DFT results

formula & space group & method & result \\
\hline
CaDy2Se4 & P2/m & r²SCAN+rVV10 & ρ 5.80 g/cm3; energy relative to competing phases 15 meV/atom \\
TmRh2Si & Cmcm & r2SCAN meta-GGA & ρ 9.74 g/cm3; energy relative to competing phases 10 meV/atom; electronic density of states at the Fermi level N(EF) 0.38 per eV per atom \\